Relaxed structures from a DFT study of interstitial B at the C core of the basal 90° Shockley partial in SiC (P63mc)

They can include metastable forms and reference structures, such as a clean host or a free molecule. Learned potentials proposed many of the starting structures, and made any amorphous part.

The defect in the dipole's cell (BC448Si448, charge -1), relaxed in r2SCAN:
897
Lattice="19.5527 -20.1928 -1.5565 17.7566 20.1928 1.5522 0 0 12.3107" pbc="T T T"
C 17.569 -17.965 -0.019
Si 19.362 -17.344 -0.015
C 19.451 -15.45 -0.015
Si 15.937 -14.792 -0.014
Si 21.242 -14.828 -0.015
C 15.969 -12.902 -0.013
C 21.283 -12.924 -0.014
Si 14.206 -12.269 -0.012
Si 19.513 -12.289 -0.014
Si 24.855 -12.32 -0.018
C 14.205 -10.397 -0.012
C 19.522 -10.397 -0.013
C 24.867 -10.405 -0.013
Si 12.43 -9.78 -0.012
Si 17.744 -9.764 -0.012
Si 23.086 -9.761 -0.013
Si 28.433 -9.769 -0.014
C 12.414 -7.908 -0.016
C 17.724 -7.872 -0.011
C 23.078 -7.849 -0.01
C 28.441 -7.838 -0.008
Si 8.883 -7.327 -0.022
Si 14.174 -7.272 -0.013
Si 19.493 -7.241 -0.011
Si 24.859 -7.203 -0.009
Si 30.232 -7.211 -0.017
C 8.881 -5.471 -0.033
C 14.136 -5.399 -0.013
C 19.444 -5.352 -0.01
C 24.832 -5.29 -0.004
C 30.256 -5.293 -0.021
Si 5.387 -4.823 -0.024
Si 10.633 -4.823 -0.016
Si 15.88 -4.743 -0.011
Si 21.207 -4.708 -0.011
Si 32.075 -4.692 -0.013
Si 26.619 -4.622 0.03
C 5.438 -2.951 -0.035
C 10.613 -2.963 -0.006
C 15.789 -2.855 -0.009
C 21.098 -2.812 -0.014
C 32.153 -2.786 -0.019
Si 8.877 -2.366 -0.027
Si 3.734 -2.243 -0.014
Si 14 -2.241 -0.019
Si 19.278 -2.198 -0.01
Si 24.647 -2.117 0.01
Si 30.368 -2.109 -0.031
C 13.832 -0.358 -0.008
C 3.869 -0.346 -0.012
C 19.078 -0.312 -0.007
C 35.984 -0.306 -0.013
C 26.566 -2.687 0.09
C 8.671 -0.534 0.12
Si 27.171 0.54 0.369
B 7.745 -0.51 1.439
Si 9.64 0.262 1.432
Si 25.084 0.537 1.401
C 20.218 -17.982 1.528
Si 22.031 -17.367 1.531
C 22.116 -15.469 1.526
C 16.803 -15.431 1.523
Si 23.92 -14.86 1.522
Si 18.582 -14.808 1.523
C 13.326 -12.878 1.527
C 18.622 -12.912 1.524
C 23.954 -12.945 1.523
Si 16.856 -12.278 1.525
Si 22.18 -12.3 1.524
C 11.55 -10.403 1.527
C 16.861 -10.396 1.526
C 22.192 -10.398 1.526
C 27.54 -10.416 1.525
Si 9.774 -9.796 1.527
Si 15.085 -9.77 1.526
Si 20.41 -9.764 1.527
Si 25.761 -9.762 1.525
C 9.766 -7.931 1.518
C 15.066 -7.888 1.525
C 20.394 -7.864 1.528
C 25.762 -7.837 1.529
Si 11.53 -7.306 1.522
Si 16.827 -7.253 1.527
Si 22.17 -7.229 1.528
Si 27.548 -7.194 1.535
C 6.234 -5.461 1.525
C 11.512 -5.444 1.52
C 16.779 -5.369 1.529
C 22.124 -5.334 1.529
C 27.556 -5.272 1.546
Si 8.006 -4.881 1.507
Si 13.251 -4.776 1.525
Si 18.533 -4.725 1.529
Si 23.896 -4.679 1.532
Si 29.381 -4.66 1.532
C 8.007 -3.044 1.486
C 2.862 -2.872 1.539
C 13.192 -2.892 1.53
C 18.425 -2.833 1.529
C 23.783 -2.784 1.534
C 29.45 -2.761 1.531
Si 6.265 -2.398 1.523
Si 11.428 -2.293 1.523
Si 16.621 -2.214 1.533
Si 21.948 -2.176 1.53
Si 33.105 -2.175 1.524
C 6.272 -0.517 1.541
C 11.338 -0.405 1.548
C 1.296 -0.321 1.546
C 16.416 -0.329 1.548
C 21.707 -0.293 1.527
C 33.345 -0.281 1.497
Si 19.909 0.328 1.535
Si 35.144 0.336 1.519
Si 29.92 0.395 1.522
C 9.016 2.118 1.492
C 3.335 2.187 1.543
C 14.399 2.179 1.545
C 19.737 2.222 1.538
C 24.915 2.389 1.549
Si 5.172 2.783 1.537
Si 10.789 2.783 1.525
Si 16.165 2.82 1.54
Si 21.477 2.867 1.537
Si 31.854 2.897 1.541
C 5.245 4.688 1.537
C 10.707 4.675 1.536
C 16.078 4.713 1.54
C 21.404 4.752 1.544
C 31.919 4.783 1.541
Si 7.058 5.29 1.521
Si 12.485 5.32 1.537
Si 17.845 5.355 1.54
Si 28.427 5.464 1.547
C 7.079 7.218 1.533
C 12.451 7.229 1.541
C 17.803 7.251 1.542
C 23.123 7.286 1.548
C 28.427 7.328 1.543
Si 10.657 7.845 1.538
Si 16.017 7.869 1.542
Si 21.345 7.89 1.544
Si 26.653 7.924 1.55
C 10.658 9.766 1.542
C 16.007 9.764 1.543
C 21.329 9.767 1.542
C 26.645 9.784 1.542
Si 14.229 10.399 1.543
Si 19.557 10.395 1.543
Si 24.87 10.393 1.543
C 14.247 12.306 1.546
C 19.565 12.284 1.543
C 24.867 12.261 1.54
Si 16.035 12.927 1.545
Si 21.339 12.896 1.542
C 16.085 14.821 1.547
C 21.37 14.773 1.541
Si 17.88 15.447 1.546
C 17.984 17.343 1.548
Si 16.238 17.992 1.547
Si 27.66 -2.094 1.606
Si 3.094 0.296 1.552
Si 14.588 0.283 1.558
C 30.08 2.29 1.556
Si 26.664 2.995 1.6
C 26.668 4.851 1.573
Si 23.152 5.407 1.551
C 28.152 -0.24 1.737
C 8.681 -0.54 2.742
C 8.886 -5.483 3.046
Si 8.878 -2.374 2.986
Si 24.689 -2.121 3.042
C 24.421 -0.237 2.998
C 30.811 -0.25 3.013
Si 22.566 0.36 3.045
Si 32.552 0.361 3.049
Si 7.962 2.713 3.013
C 7.958 4.637 3.046
C 17.564 -17.963 3.061
Si 19.357 -17.34 3.063
C 19.447 -15.447 3.063
Si 15.947 -14.778 3.063
Si 21.239 -14.824 3.062
C 15.976 -12.894 3.065
C 21.281 -12.922 3.063
Si 14.208 -12.271 3.067
Si 19.511 -12.288 3.064
Si 24.857 -12.319 3.06
C 14.207 -10.399 3.066
C 19.521 -10.396 3.065
C 24.868 -10.405 3.064
Si 12.432 -9.785 3.064
Si 17.743 -9.765 3.066
Si 23.086 -9.761 3.065
Si 28.433 -9.768 3.067
C 12.418 -7.917 3.059
C 17.723 -7.873 3.067
C 23.078 -7.849 3.067
C 28.44 -7.837 3.075
Si 8.886 -7.337 3.059
Si 14.175 -7.276 3.063
Si 19.492 -7.242 3.067
Si 24.86 -7.205 3.068
Si 30.232 -7.211 3.076
C 14.139 -5.402 3.064
C 19.441 -5.353 3.068
C 24.834 -5.293 3.068
C 30.258 -5.293 3.083
Si 5.394 -4.82 3.078
Si 10.636 -4.837 3.055
Si 15.881 -4.743 3.068
Si 21.205 -4.71 3.068
Si 32.081 -4.7 3.073
Si 26.622 -4.625 3.075
C 10.623 -2.966 3.06
C 5.456 -2.942 3.098
C 15.787 -2.852 3.073
C 21.091 -2.817 3.067
C 32.173 -2.805 3.076
C 26.574 -2.691 3.077
Si 3.749 -2.243 3.089
Si 13.996 -2.247 3.081
Si 19.274 -2.199 3.069
Si 30.406 -2.113 3.068
C 13.753 -0.365 3.139
C 3.908 -0.347 3.113
C 19.065 -0.315 3.066
C 35.975 -0.303 3.072
Si 5.71 0.232 3.123
Si 0.475 0.319 3.09
Si 17.265 0.311 3.076
C 6.067 2.119 3.059
C 11.688 2.124 3.097
C 17.085 2.206 3.076
C 22.363 2.248 3.078
C 32.704 2.256 3.073
C 27.526 2.38 3.146
Si 13.475 2.782 3.088
Si 18.836 2.844 3.074
Si 24.076 2.932 3.099
Si 34.478 2.872 3.072
Si 29.275 3.002 3.091
C 13.39 4.683 3.08
C 18.75 4.732 3.079
C 24.036 4.804 3.1
C 29.3 4.855 3.081
Si 9.766 5.275 3.072
Si 15.167 5.335 3.081
Si 20.507 5.376 3.081
Si 25.786 5.45 3.107
Si 31.07 5.441 3.08
C 9.761 7.205 3.078
C 15.128 7.239 3.081
C 20.468 7.264 3.082
C 25.773 7.316 3.092
Si 7.979 7.853 3.074
Si 13.337 7.859 3.082
Si 18.687 7.878 3.081
Si 23.997 7.909 3.086
Si 29.311 7.927 3.082
C 13.333 9.766 3.084
C 18.672 9.765 3.082
C 23.984 9.775 3.082
Si 11.553 10.413 3.082
Si 16.898 10.398 3.082
Si 22.21 10.392 3.082
C 11.565 12.339 3.085
C 16.914 12.296 3.083
C 22.21 12.269 3.081
Si 13.362 12.947 3.083
Si 18.694 12.917 3.083
Si 23.983 12.869 3.079
C 13.404 14.848 3.084
C 18.741 14.806 3.085
Si 20.525 15.427 3.084
Si 15.213 15.465 3.085
C 15.314 17.363 3.085
Si 18.885 17.977 3.091
Si 11.894 0.222 3.183
Si 27.873 0.567 3.441
Si 8.383 0.197 4.39
C 8.069 -3.002 4.545
Si 29.963 0.543 4.469
C 8.806 2.076 4.549
C 20.217 -17.977 4.6
Si 22.029 -17.358 4.603
C 22.115 -15.463 4.6
C 16.8 -15.432 4.602
Si 23.92 -14.856 4.597
Si 18.58 -14.807 4.602
C 13.324 -12.885 4.606
C 18.621 -12.911 4.603
C 23.953 -12.943 4.598
Si 16.856 -12.278 4.605
Si 22.179 -12.298 4.601
C 11.552 -10.405 4.605
C 16.86 -10.395 4.606
C 22.192 -10.397 4.603
C 27.539 -10.417 4.603
Si 9.775 -9.804 4.604
Si 15.085 -9.769 4.605
Si 20.411 -9.762 4.604
Si 25.762 -9.761 4.604
C 9.769 -7.944 4.595
C 15.064 -7.887 4.605
C 20.396 -7.862 4.605
C 25.761 -7.836 4.607
Si 11.533 -7.32 4.597
Si 16.826 -7.253 4.606
Si 22.173 -7.226 4.606
Si 27.543 -7.185 4.613
C 6.257 -5.458 4.605
C 11.516 -5.462 4.593
C 16.779 -5.37 4.607
C 22.131 -5.328 4.606
C 27.533 -5.249 4.625
Si 8.027 -4.862 4.581
Si 13.255 -4.793 4.606
Si 18.533 -4.726 4.607
Si 23.907 -4.672 4.605
Si 29.335 -4.609 4.608
C 2.865 -2.868 4.626
C 13.198 -2.914 4.614
C 18.426 -2.834 4.609
C 23.817 -2.768 4.596
C 29.332 -2.633 4.603
Si 11.426 -2.367 4.636
Si 6.381 -2.294 4.613
Si 16.627 -2.215 4.612
Si 21.96 -2.174 4.599
Si 33.115 -2.176 4.606
C 1.325 -0.318 4.638
C 16.44 -0.329 4.617
C 21.71 -0.293 4.574
C 33.343 -0.282 4.604
Si 14.633 0.288 4.635
Si 19.912 0.328 4.593
Si 35.139 0.338 4.612
Si 25.124 0.387 4.598
C 3.357 2.188 4.63
C 14.42 2.182 4.62
C 19.734 2.221 4.611
C 24.962 2.286 4.631
C 30.138 2.393 4.619
Si 10.699 2.676 4.612
Si 5.204 2.77 4.624
Si 16.178 2.826 4.617
Si 21.472 2.867 4.614
Si 31.887 2.94 4.614
C 10.663 4.617 4.615
C 5.256 4.679 4.617
C 16.084 4.716 4.618
C 21.401 4.753 4.619
C 26.665 4.837 4.649
C 31.939 4.812 4.616
Si 7.067 5.284 4.602
Si 12.46 5.292 4.617
Si 17.849 5.358 4.618
Si 23.146 5.42 4.626
Si 28.428 5.453 4.63
C 7.081 7.215 4.612
C 12.44 7.214 4.618
C 17.805 7.253 4.62
C 23.119 7.294 4.625
C 28.428 7.321 4.624
Si 10.655 7.849 4.617
Si 16.018 7.87 4.62
Si 21.343 7.893 4.622
Si 26.654 7.921 4.627
C 10.658 9.768 4.62
C 16.008 9.765 4.621
C 21.328 9.768 4.621
C 26.646 9.78 4.619
Si 14.229 10.402 4.621
Si 19.556 10.397 4.621
Si 24.87 10.39 4.62
C 14.247 12.31 4.623
C 19.566 12.286 4.622
C 24.867 12.258 4.617
Si 16.035 12.928 4.622
Si 21.341 12.898 4.621
C 16.085 14.823 4.624
C 21.374 14.777 4.624
Si 17.88 15.449 4.625
C 17.983 17.346 4.631
Si 16.236 17.993 4.627
Si 27.381 -2.066 4.672
C 6.586 -0.401 4.659
Si 3.144 0.298 4.663
Si 26.671 2.977 4.674
C 11.045 -0.539 4.84
C 26.897 -0.233 4.798
C 9.484 -0.552 5.631
Si 8.983 -2.382 6.027
C 17.566 -17.963 6.134
Si 19.358 -17.339 6.137
C 19.449 -15.446 6.139
Si 15.937 -14.792 6.141
Si 21.24 -14.822 6.139
C 15.97 -12.902 6.142
C 21.282 -12.92 6.14
Si 14.207 -12.27 6.143
Si 19.512 -12.287 6.141
Si 24.856 -12.32 6.138
C 14.206 -10.398 6.144
C 19.521 -10.396 6.143
C 24.867 -10.405 6.142
Si 12.431 -9.785 6.145
Si 17.743 -9.763 6.144
Si 23.086 -9.761 6.143
Si 28.433 -9.769 6.142
C 12.415 -7.914 6.144
C 17.723 -7.872 6.144
C 23.078 -7.849 6.145
C 28.44 -7.838 6.147
Si 8.885 -7.348 6.132
Si 14.174 -7.277 6.146
Si 19.493 -7.241 6.144
Si 24.859 -7.204 6.146
Si 30.231 -7.211 6.139
C 8.892 -5.503 6.113
C 14.137 -5.403 6.149
C 19.444 -5.352 6.145
C 30.255 -5.293 6.134
Si 10.65 -4.884 6.147
Si 5.407 -4.806 6.141
Si 15.881 -4.745 6.148
Si 21.208 -4.708 6.144
Si 32.073 -4.693 6.142
C 5.487 -2.92 6.142
C 21.099 -2.813 6.141
C 32.151 -2.786 6.135
Si 19.281 -2.198 6.145
Si 30.367 -2.109 6.124
C 19.088 -0.312 6.143
C 24.242 -0.262 6.101
C 35.985 -0.304 6.144
C 30.629 -0.216 6.076
Si 22.5 0.351 6.125
Si 32.481 0.373 6.12
C 11.708 2.12 6.144
C 22.354 2.247 6.149
Si 7.965 2.709 6.127
C 7.963 4.636 6.143
C 24.832 -5.29 6.151
Si 26.619 -4.622 6.185
C 10.664 -3.058 6.158
C 15.791 -2.856 6.152
C 26.566 -2.686 6.245
Si 3.781 -2.238 6.162
Si 14.004 -2.249 6.157
Si 24.648 -2.118 6.165
C 13.819 -0.362 6.168
C 4.035 -0.347 6.211
Si 12.014 0.223 6.219
Si 0.471 0.323 6.159
Si 17.28 0.313 6.152
C 6.098 2.133 6.184
C 17.089 2.206 6.155
C 32.69 2.258 6.151
C 27.516 2.357 6.225
Si 13.482 2.792 6.15
Si 18.84 2.843 6.154
Si 24.071 2.937 6.153
Si 34.472 2.87 6.152
Si 29.268 2.951 6.174
C 13.393 4.689 6.154
C 18.752 4.732 6.157
C 24.033 4.806 6.158
C 29.294 4.824 6.168
Si 9.766 5.274 6.152
Si 15.169 5.338 6.155
Si 20.509 5.375 6.159
Si 25.786 5.448 6.181
Si 31.063 5.429 6.158
C 9.761 7.205 6.154
C 15.129 7.241 6.157
C 20.469 7.264 6.161
C 25.773 7.315 6.169
Si 7.98 7.852 6.153
Si 13.337 7.856 6.156
Si 18.687 7.879 6.16
Si 23.997 7.908 6.164
Si 29.313 7.926 6.16
C 13.334 9.763 6.158
C 18.673 9.766 6.16
C 23.985 9.773 6.16
Si 11.555 10.409 6.16
Si 16.898 10.398 6.16
Si 22.212 10.393 6.16
C 11.571 12.328 6.163
C 16.914 12.297 6.161
C 22.216 12.272 6.159
Si 13.365 12.945 6.164
Si 18.695 12.918 6.161
Si 23.992 12.871 6.158
C 13.409 14.845 6.166
C 18.742 14.807 6.163
Si 20.527 15.43 6.166
Si 15.215 15.463 6.164
C 15.319 17.362 6.166
Si 18.891 17.979 6.175
Si 5.928 0.236 6.262
Si 27.171 0.54 6.524
Si 9.446 0.191 7.452
Si 8.03 -4.872 7.635
C 8.072 -3.031 7.562
C 33.339 -0.281 7.649
Si 25.084 0.537 7.557
C 8.985 2.083 7.611
C 20.213 -17.979 7.675
Si 22.025 -17.359 7.676
C 22.113 -15.464 7.677
C 16.803 -15.43 7.679
Si 23.918 -14.855 7.675
Si 18.582 -14.807 7.678
C 13.326 -12.878 7.683
C 18.622 -12.911 7.68
C 23.953 -12.943 7.677
Si 16.856 -12.278 7.68
Si 22.179 -12.299 7.679
C 11.55 -10.404 7.686
C 16.861 -10.396 7.681
C 22.192 -10.397 7.681
C 27.54 -10.418 7.681
Si 9.774 -9.798 7.686
Si 15.085 -9.771 7.683
Si 20.41 -9.763 7.682
Si 25.762 -9.763 7.681
C 9.765 -7.935 7.679
C 15.065 -7.889 7.684
C 20.395 -7.864 7.683
C 25.762 -7.838 7.685
Si 11.532 -7.316 7.689
Si 16.827 -7.254 7.684
Si 22.17 -7.229 7.684
Si 27.548 -7.194 7.69
C 6.254 -5.455 7.677
C 11.514 -5.461 7.695
C 16.78 -5.371 7.686
C 22.124 -5.334 7.685
C 27.555 -5.273 7.701
Si 13.247 -4.779 7.689
Si 18.534 -4.726 7.685
Si 23.896 -4.679 7.687
Si 29.381 -4.659 7.687
C 2.87 -2.874 7.687
C 13.184 -2.893 7.696
C 18.431 -2.834 7.684
C 23.784 -2.784 7.689
C 29.449 -2.761 7.687
Si 6.377 -2.354 7.692
Si 11.412 -2.303 7.693
Si 16.63 -2.214 7.69
Si 21.949 -2.176 7.685
Si 33.102 -2.175 7.678
C 11.219 -0.419 7.744
C 1.314 -0.318 7.69
C 16.447 -0.328 7.689
C 21.71 -0.293 7.682
Si 3.125 0.3 7.7
Si 14.636 0.289 7.707
Si 19.913 0.329 7.689
Si 35.135 0.338 7.669
Si 29.919 0.396 7.678
C 3.341 2.194 7.695
C 14.411 2.184 7.693
C 19.738 2.222 7.693
C 30.079 2.29 7.712
C 24.915 2.388 7.705
Si 5.18 2.79 7.697
Si 10.775 2.75 7.682
Si 16.172 2.825 7.693
Si 21.478 2.867 7.692
Si 31.853 2.897 7.696
C 5.247 4.692 7.691
C 10.697 4.657 7.688
C 16.082 4.717 7.695
C 21.404 4.752 7.699
C 31.919 4.783 7.696
C 26.668 4.851 7.728
Si 7.063 5.287 7.682
Si 12.477 5.312 7.695
Si 17.848 5.358 7.696
Si 23.153 5.407 7.706
Si 28.428 5.463 7.703
C 7.08 7.216 7.691
C 12.448 7.225 7.696
C 17.804 7.253 7.697
C 23.123 7.286 7.703
C 28.428 7.328 7.699
Si 10.656 7.845 7.696
Si 16.017 7.87 7.697
Si 21.346 7.89 7.7
Si 26.653 7.922 7.706
C 10.658 9.766 7.699
C 16.008 9.765 7.698
C 21.33 9.767 7.698
C 26.646 9.781 7.699
Si 14.229 10.399 7.699
Si 19.559 10.397 7.698
Si 24.869 10.388 7.698
C 14.247 12.306 7.702
C 19.57 12.287 7.699
C 24.867 12.254 7.695
Si 16.035 12.927 7.701
Si 21.346 12.901 7.698
C 16.085 14.821 7.702
C 21.385 14.782 7.698
Si 17.88 15.448 7.703
C 17.983 17.343 7.707
Si 16.238 17.993 7.703
Si 27.659 -2.094 7.762
Si 26.664 2.995 7.756
C 6.757 -0.524 7.908
C 28.151 -0.239 7.893
C 8.31 -0.54 8.721
Si 8.818 -2.345 9.108
C 17.564 -17.965 9.215
Si 19.357 -17.342 9.216
C 19.448 -15.448 9.218
Si 15.948 -14.779 9.22
Si 21.239 -14.825 9.217
C 15.976 -12.894 9.221
C 21.281 -12.922 9.218
Si 14.208 -12.271 9.223
Si 19.511 -12.288 9.22
Si 24.858 -12.323 9.215
C 14.207 -10.399 9.223
C 19.521 -10.397 9.221
C 24.869 -10.407 9.22
Si 12.432 -9.784 9.225
Si 17.743 -9.765 9.221
Si 23.087 -9.762 9.221
Si 28.433 -9.769 9.222
C 12.418 -7.916 9.225
C 17.724 -7.874 9.222
C 23.079 -7.85 9.222
C 28.44 -7.837 9.23
Si 8.882 -7.324 9.215
Si 14.175 -7.273 9.223
Si 19.492 -7.242 9.222
Si 24.86 -7.205 9.223
Si 30.232 -7.212 9.231
C 8.876 -5.465 9.201
C 14.138 -5.4 9.223
C 19.442 -5.354 9.224
C 24.834 -5.294 9.224
C 30.257 -5.293 9.238
Si 5.401 -4.816 9.222
Si 10.62 -4.812 9.215
Si 15.88 -4.742 9.225
Si 21.206 -4.71 9.223
Si 32.08 -4.7 9.228
Si 26.622 -4.625 9.23
C 5.476 -2.945 9.224
C 10.575 -2.937 9.211
C 15.791 -2.853 9.227
C 21.093 -2.818 9.223
C 32.172 -2.805 9.231
C 26.574 -2.691 9.233
Si 3.765 -2.248 9.223
Si 14 -2.235 9.237
Si 19.278 -2.199 9.225
Si 24.688 -2.121 9.198
Si 30.405 -2.113 9.223
C 3.93 -0.351 9.231
C 13.816 -0.352 9.236
C 19.073 -0.315 9.221
C 35.965 -0.303 9.215
C 24.42 -0.237 9.154
C 30.81 -0.25 9.168
Si 0.459 0.322 9.223
Si 17.277 0.312 9.228
Si 22.565 0.36 9.201
Si 32.551 0.361 9.203
C 6.059 2.126 9.217
C 11.703 2.129 9.228
C 17.088 2.207 9.23
C 22.363 2.248 9.234
C 32.703 2.256 9.228
Si 7.955 2.665 9.17
Si 13.476 2.788 9.236
Si 18.837 2.845 9.23
Si 34.478 2.872 9.226
Si 29.275 3.002 9.247
C 7.961 4.61 9.203
C 13.394 4.688 9.233
C 18.752 4.733 9.234
C 29.3 4.855 9.237
Si 9.764 5.26 9.228
Si 15.168 5.337 9.235
Si 20.508 5.376 9.236
Si 31.07 5.441 9.236
C 9.76 7.197 9.233
C 15.129 7.241 9.236
C 20.469 7.265 9.238
C 25.773 7.316 9.248
Si 7.981 7.849 9.231
Si 13.336 7.855 9.237
Si 18.688 7.88 9.236
Si 23.997 7.908 9.243
Si 29.312 7.926 9.239
C 13.332 9.764 9.239
C 18.673 9.766 9.237
C 23.985 9.774 9.238
Si 11.552 10.412 9.238
Si 16.899 10.398 9.237
Si 22.212 10.393 9.237
C 11.565 12.338 9.241
C 16.915 12.296 9.238
C 22.216 12.272 9.236
Si 13.362 12.947 9.239
Si 18.696 12.917 9.238
Si 23.99 12.873 9.233
C 13.403 14.848 9.239
C 18.744 14.805 9.239
Si 20.53 15.427 9.238
Si 15.211 15.464 9.239
C 15.309 17.363 9.238
Si 18.893 17.978 9.241
Si 5.741 0.238 9.266
Si 11.957 0.222 9.295
C 27.526 2.38 9.302
Si 24.076 2.932 9.255
C 24.036 4.804 9.256
Si 25.786 5.45 9.263
Si 27.873 0.567 9.597
Si 29.964 0.543 10.626
Si 8.018 -4.833 10.738
C 8.048 -2.96 10.716
C 21.708 -0.293 10.732
Si 8.343 0.145 10.68
C 8.809 2.029 10.724
C 20.216 -17.982 10.754
Si 22.026 -17.365 10.754
C 22.114 -15.468 10.755
C 16.801 -15.433 10.758
Si 23.918 -14.858 10.752
Si 18.582 -14.81 10.758
C 13.322 -12.884 10.762
C 18.622 -12.913 10.759
C 23.953 -12.945 10.754
Si 16.857 -12.278 10.76
Si 22.179 -12.3 10.757
C 11.549 -10.403 10.762
C 16.861 -10.396 10.761
C 22.192 -10.398 10.759
C 27.539 -10.419 10.757
Si 9.774 -9.794 10.761
Si 15.086 -9.769 10.761
Si 20.411 -9.763 10.76
Si 25.762 -9.762 10.759
C 9.765 -7.93 10.753
C 15.066 -7.887 10.761
C 20.396 -7.862 10.761
C 25.761 -7.836 10.763
Si 11.527 -7.299 10.756
Si 16.827 -7.253 10.761
Si 22.173 -7.226 10.761
Si 27.543 -7.185 10.769
C 6.255 -5.455 10.756
C 11.503 -5.434 10.752
C 16.78 -5.37 10.762
C 22.131 -5.328 10.762
C 27.533 -5.249 10.78
Si 13.245 -4.771 10.759
Si 18.534 -4.726 10.762
Si 23.907 -4.672 10.761
Si 29.336 -4.609 10.764
C 2.855 -2.875 10.757
C 13.171 -2.902 10.761
C 18.429 -2.835 10.763
C 23.817 -2.768 10.752
C 29.333 -2.633 10.759
Si 6.338 -2.288 10.761
Si 11.388 -2.257 10.756
Si 16.63 -2.215 10.765
Si 21.959 -2.174 10.755
Si 33.115 -2.176 10.761
Si 27.381 -2.066 10.828
C 11.193 -0.455 10.777
C 6.481 -0.406 10.796
C 1.287 -0.32 10.759
C 16.45 -0.329 10.767
C 33.344 -0.283 10.758
Si 3.084 0.299 10.76
Si 14.643 0.287 10.767
Si 19.908 0.328 10.752
Si 35.14 0.337 10.764
Si 25.124 0.387 10.754
C 3.34 2.189 10.768
C 14.42 2.184 10.77
C 19.732 2.221 10.768
C 24.962 2.286 10.787
C 30.138 2.393 10.775
Si 10.703 2.644 10.757
Si 5.188 2.78 10.77
Si 16.176 2.825 10.77
Si 21.47 2.867 10.77
Si 31.888 2.939 10.77
Si 26.671 2.977 10.83
C 10.661 4.602 10.767
C 5.25 4.684 10.768
C 16.085 4.717 10.772
C 21.401 4.753 10.775
C 26.665 4.837 10.804
C 31.939 4.812 10.772
Si 7.068 5.269 10.756
Si 12.458 5.286 10.77
Si 17.849 5.358 10.773
Si 23.146 5.42 10.782
Si 28.427 5.453 10.786
C 7.082 7.206 10.766
C 12.439 7.211 10.773
C 17.806 7.253 10.775
C 23.119 7.294 10.781
C 28.428 7.321 10.78
Si 10.654 7.843 10.771
Si 16.019 7.87 10.774
Si 21.343 7.893 10.777
Si 26.654 7.922 10.784
C 10.658 9.766 10.775
C 16.008 9.765 10.775
C 21.329 9.769 10.776
C 26.645 9.782 10.777
Si 14.229 10.402 10.775
Si 19.557 10.397 10.776
Si 24.87 10.392 10.776
C 14.247 12.309 10.777
C 19.567 12.286 10.777
C 24.867 12.26 10.772
Si 16.035 12.928 10.777
Si 21.343 12.898 10.776
C 16.084 14.822 10.777
C 21.379 14.776 10.775
Si 17.878 15.448 10.776
C 17.979 17.344 10.775
Si 16.232 17.993 10.775
C 26.897 -0.233 10.954
C 30.632 -0.216 12.232
C 24.241 -0.262 12.257
Si 5.668 0.237 12.298
Si 12.01 0.224 12.254
Si 0.468 0.319 12.308
Si 17.264 0.311 12.313
Si 22.499 0.351 12.282
Si 32.485 0.372 12.276
C 6.055 2.12 12.324
C 11.709 2.131 12.298
C 17.083 2.205 12.313
C 22.353 2.247 12.305
C 32.692 2.257 12.307
Si 7.96 2.674 12.29
Si 13.48 2.79 12.303
Si 18.836 2.841 12.31
Si 24.07 2.937 12.308
Si 34.475 2.868 12.309
Si 29.268 2.951 12.329
C 7.958 4.615 12.302
C 13.395 4.689 12.309
C 18.751 4.73 12.313
C 24.033 4.806 12.314
C 29.294 4.824 12.323
Si 9.764 5.264 12.301
Si 15.169 5.337 12.309
Si 20.507 5.374 12.315
Si 25.786 5.448 12.336
Si 31.063 5.43 12.313
C 9.76 7.199 12.309
C 15.13 7.241 12.312
C 20.468 7.263 12.316
C 25.772 7.315 12.324
Si 7.979 7.849 12.306
Si 13.338 7.856 12.309
Si 18.687 7.878 12.315
Si 23.997 7.909 12.32
Si 29.311 7.928 12.316
C 13.335 9.763 12.313
C 18.672 9.765 12.315
C 23.985 9.775 12.316
Si 11.555 10.408 12.314
Si 16.897 10.398 12.315
Si 22.213 10.394 12.315
C 11.571 12.327 12.318
C 16.913 12.296 12.316
C 22.216 12.273 12.315
Si 13.365 12.945 12.318
Si 18.693 12.916 12.315
Si 23.993 12.875 12.311
C 13.409 14.845 12.321
C 18.738 14.805 12.315
Si 20.522 15.425 12.312
Si 15.215 15.463 12.318
C 15.319 17.362 12.319
Si 18.881 17.977 12.313
C 27.516 2.357 12.381
